DFT results

formula  space group  case  functional  result
monoclinic Mo4Zr4CN7  Pm  neutral molybdenum vacancy (V_Mo) (site 1 of 4), 32-atom simulation cell, with respect to the elemental phases  PBEsol  E_f 1.31 eV
orthorhombic Co5B2P  Fmmm  -  r2SCAN  length of lattice vector a 7.697 Å; cell parameter along the b axis 7.698 Å; lattice constant c 9.856 Å
TeSe3O8  Pm  -  RS-DDH  computed electronic band gap 5.51 eV
trigonal InAg4Au  P3m1  (11-20) facet, 8.9 Å thick  HSE06  work function Φ 4.08 eV
trigonal InSbCl6  P312  neutral interstitial helium atom (He_i), 24-atom simulation cell, with respect to the elemental phases  rVV10  E_f 0.19 eV
monoclinic Sc3Te4  C2/m  (110) facet, 11.6 Å thick  HSE12  work function Φ 3.92 eV
ullmannite-type IrSbSe  P213  (001) surface, 12.4 Å film  GW (G0W0@r²SCAN)  computed smallest valence-to-conduction band gap at the same k-point 1.097 eV
rhombohedral MnO  R-3m  neutral manganese vacancy (V_Mn), -3.6% biaxial (0001) strain, 28-atom supercell, O-rich conditions  PBEsol  E_f -3.13 eV
β-MoB2  -  substitutional rhenium impurity at the molybdenum site (Re_Mo), 1-in-8 replacement  LDA  N(E) within ~0.4 eV of EF 0.278 states/eV per atom
monoclinic VTiSi4  C2/m  -  PBEsol  ΘD (elastic) 676.0 K
tetragonal Nb5Se4  I4/m  substitutional gallium impurity at the niobium site (Ga_Nb) (7-fold site), 1-in-15 replacement  PET-OMat-S (machine-learned potential)  substitutional energy 1.38 eV
Ir3Co  P-6m2  -  vdW-DF2  N(E) within ~0.4 eV of EF 1.255 states/eV per atom; spin polarisation of the electronic states near the Fermi level -1.03 %; largest on-site spin moment 1.512 μ_B
trigonal Al8LaMg3  P3  neutral magnesium-on-aluminum antisite defect (Mg_Al) (site 1 of 4), 36-atom simulation cell, with respect to the elemental phases  PET-OMAD-S (machine-learned potential)  E_f 0.25 eV
Cd4MnS4Se  I-4  (100) surface, 4.6 Å film  HSE06  electron affinity 4.37 eV
orthorhombic W3Mo5Ta  Imm2  -  PBEsol  N(E) within ~0.4 eV of EF 0.484 states/eV per atom; enthalpy of mixing ΔH_mix from the I4/mmm end members TaW8 and TaMo8 -1.251 meV atom⁻¹
Nb4CrN5  I4/m  (001) surface, 8.6 Å film  r²SCAN+rVV10  net magnetic moment μ 0.32 Bohr magnetons per atom